Calculated properties

Q: What does GGA-PBEsol give for the calcium cobalt arsenide Ca$_2$Co$_3$As$_4$ (space group P4mm, #99)?
A: The electronic DOS in a window of about ±0.2 eV centered on the Fermi energy is 0.499 states/eV per atom, the spin polarization around the Fermi energy is 26.63 % and the maximum local spin moment is 0.424 μ_B.

Task: estimate the PET-OMat-S (machine-learned potential) result for zirconium titanate (space group P-42$_1$m, #113).
Answer: atomic volume 11.9 A^3/atom